First-principles data

Al substituting for Si (AlSi) in 1T-silicon ditelluride (6.25% Al-doped) was studied in HSE06+D3(BJ), where its density of states within about 0.4 eV of the Fermi energy equals 0.337 states/eV per atom.